We ran r2SCAN+rVV10 on BeBr₄Li₂ (No. 121) and found that its mean Li Bader volume is 3.8 Å3, its mean Be Bader volume is 2.1 Å3 and its mean Br Bader volume is 41.9 Å3. We ran r2SCAN on Ba₂O₄Pt (No. 139) and found that its ρλ product along the least favorable axis is 640 ×10⁻¹⁶ Ω m² and its spin polarization P of the electric current is 22 %. When Cl₆KRb₂Tl₃ (No. 12) is calculated with r2SCAN + spin-orbit coupling, the VB spin splitting is 0.00 meV, the k-linear spin-splitting coefficient of the valence band is 0.00 eV Å, the spin splitting ΔCB is 0.00 meV and the spin-splitting coefficient αCB is 0.00 eV Å. We ran r2SCAN on BaPtGeSi2 (I4mm) and found that its V/N is 20.5 Å3/atom. We ran r2SCAN on Al₃Y₄Zn (No. 44) and found that its N(EF) is 0.67 per eV per atom. When CuMn(PO4)2 (P1) is calculated with HSE06, the theoretical minimum direct band gap is 1.22 eV. When ErAsSe (Pnma) is calculated with r2SCAN, the N(EF) is 0.008 per eV per atom. We ran r2SCAN+rVV10 on C₁₅H₂₃AlSi (No. 2) and found that its E(VB) − E(VB−1) is 0.06 eV.